DFT results

CuAlF₆ [R-3] / PBEsol / elastic constant C44: 75.19 GPa / largest spin moment on one atom: 1.149 μB / Poisson's ratio (Hill average): 0.118 / longitudinal speed of sound in a polycrystal: 5.483 km/s / transverse speed of sound in a polycrystal: 3.609 km/s / elastic Debye temperature: 531.6 K
CuIn2AsSe2 [I-4m2], +3% biaxial strain in the (001) plane / WC (remark: without LO-TO splitting) / highest zone-center phonon: 220 cm⁻¹
MgPd₂Zn [Cmmm] / PBEsol / bulk modulus: 134 GPa
SrMg₅P₄ [P-3m1] / PBEsol / static dielectric constant: 17.8
NaInI4 [I-4] / SCAN+rVV10 / electron effective mass: 0.64 electron masses
MgCdPb₄S₂Se₄ [Cm] / WC (remark: doubtful: it includes the strain energy of another functional's geometry) / formation energy: -0.62 eV per atom
Hf₃Cu₂ [I4/mmm], at 4 GPa / PBEsol / density of states within about 0.2 eV of the Fermi level: 0.703 states/eV per atom
In₃Ga₂AlP₆ [P3m1] / PET-MAD-S 1.6 (machine-learned potential) / formation energy: -0.44 eV per atom